Computed values

At the LDA level, Ti2VCu3 (P3m1) (at 2 GPa) shows an electronic density of states near the Fermi level (within about 0.2 eV) of 0.864 states/eV per atom.

At the LDA level, GaNi₂BaSi (I4mm, no. 107) shows an electronic density of states near the Fermi level (within about 0.2 eV) of 0.491 states/eV per atom.

At the LDA level, Si₅C₃Ge₂ (R3m, no. 160) (P = 5 GPa) (remark: doubtful: the k-mesh, or the interpolation on it, may be too coarse) shows an electronic density of states near the Fermi level (within about 0.2 eV) of 0.204 states/eV per atom.

At the r²SCAN level, Cu3AsSe4 (I-42m) (+1% biaxial strain in the (001) plane) shows an electronic density of states near the Fermi level (within about 0.2 eV) of 0.263 states/eV per atom, an energy relative to the unstrained structure of 0.920 meV per atom and a mean in-plane stress σ_∥ (positive = tensile) of 0.720 GPa.

According to LAK, CrY₂CaO₆ (R3̄, no. 148) (P = 12 GPa) has an electronic density of states near the Fermi level (within about 0.2 eV) of 0.494 states/eV per atom, a degree of spin polarisation around E_F of 100 % and a maximum local spin moment of 2.090 μB.

At the rev-vdW-DF2 level, ordered ZrSi₁.₅Ge₀.₅C₂ (R3m, no. 160) shows an electronic density of states near the Fermi level (within about 0.2 eV) of 0.193 states/eV per atom.

At the GGA-PBE level, Co2BeGa (Fm-3m) (remark: doubtful) shows an electronic density of states near the Fermi level (within about 0.2 eV) of 0.437 states/eV per atom.

At the r²SCAN level, BaSnNb2O6 (P4/mmm) (at 10 GPa) shows an electronic density of states near the Fermi level (within about 0.2 eV) of 0.293 states/eV per atom.

At the AM05 level, Ge₄C (C2/m, no. 12) shows an electronic density of states near the Fermi level (within about 0.2 eV) of 0.077 states/eV per atom.

At the r²SCAN level, Pd (Fm-3m) shows an electronic density of states near the Fermi level (within about 0.2 eV) of 2.017 states/eV per atom and an average v_F of 2.990 10⁵ m/s.

According to GGA-PBEsol, TlCdAg₂ (Pmm2, no. 25) (uniaxial strain ε = -3% along [100]) has an electronic density of states near the Fermi level (within about 0.2 eV) of 0.322 states/eV per atom.

According to GGA-PBEsol, AlMnLa₂O₆ (P4/mmm, no. 123) (remark: doubtful) has an electronic density of states near the Fermi level (within about 0.2 eV) of 0.199 states/eV per atom, a degree of spin polarisation around E_F of -44.58 % and a maximum local spin moment of 3.129 μB.

At the GGA-PBE level, VWSi₂ (Pmm2, no. 25) shows an electronic density of states near the Fermi level (within about 0.2 eV) of 0.659 states/eV per atom and an average v_F of 3.539 10⁵ m/s.

According to GGA-PBE, KScRu2O6 (P4/mmm) has an electronic density of states near the Fermi level (within about 0.2 eV) of 0.564 states/eV per atom.

Experimentally, FeCo (Pm-3m) has an ordered moment of 2.8 μB (for Fe, ordered alloy, approximate, neutron diffraction and magnetization). According to AM05, α′-FeCo has an electronic density of states near the Fermi level (within about 0.2 eV) of 0.692 states/eV per atom, an average v_F of 3.460 10⁵ m/s, a degree of spin polarisation around E_F of -59.20 % and a maximum local spin moment of 2.715 μB.

At the GGA-PBE level, Ti₂WHf₂C₅ (R3m, no. 160) (uniaxial strain ε = +1.5% along [11̄00]) shows an electronic density of states near the Fermi level (within about 0.2 eV) of 0.236 states/eV per atom, an energy relative to the unstrained structure of 3.553 meV per atom and a σ (uniaxial, tension positive) of 6.834 GPa.

According to LDA, SnAlMo₆ (Pm3̄, no. 200) has an electronic density of states near the Fermi level (within about 0.2 eV) of 0.562 states/eV per atom.

According to GGA-PBEsol, fluorite-type cobalt disilicide (Fm3̄m, no. 225) ((111)-plane biaxial strain: -2.25%) has an electronic density of states near the Fermi level (within about 0.2 eV) of 0.331 states/eV per atom, an average v_F of 7.591 10⁵ m/s, an energy relative to the unstrained structure of 14.70 meV per atom and a mean in-plane stress σ_∥ (positive = tensile) of -8.237 GPa.

According to GGA-PBEsol, Sn₈AuAg (C222, no. 21) has an electronic density of states near the Fermi level (within about 0.2 eV) of 0.462 states/eV per atom.

At the GGA-PBE level, GaSbN₂ (P3m1, no. 156) (same cell size and shape as GaAlN₂) shows an electronic density of states near the Fermi level (within about 0.2 eV) of 0.330 states/eV per atom and an average v_F of 4.367 10⁵ m/s.

According to LDA, antifluorite magnesium stannide (P = 1 GPa) has an electronic density of states near the Fermi level (within about 0.2 eV) of 0.068 states/eV per atom.

At the r²SCAN level, SrZn2N2 (P2/m) (-0.8% uniaxial strain along [100]) shows an electronic density of states near the Fermi level (within about 0.2 eV) of 0.171 states/eV per atom, an energy relative to the unstrained structure of 0.327 meV per atom and a σ (uniaxial, tension positive) of -0.795 GPa.

According to GGA-PBEsol, PdTh (Pnma, no. 62) ((001)-plane biaxial strain: +0.5%) has an electronic density of states near the Fermi level (within about 0.2 eV) of 0.862 states/eV per atom, an energy relative to the unstrained structure of 0.285 meV per atom and a mean in-plane stress σ_∥ (positive = tensile) of 0.418 GPa.

At the GGA-PBE level, PtNiAl2 (Pmn21) (-4.5% uniaxial strain along [010]) shows an electronic density of states near the Fermi level (within about 0.2 eV) of 0.344 states/eV per atom, an energy relative to the unstrained structure of 10.40 meV per atom and a σ (uniaxial, tension positive) of -4.533 GPa.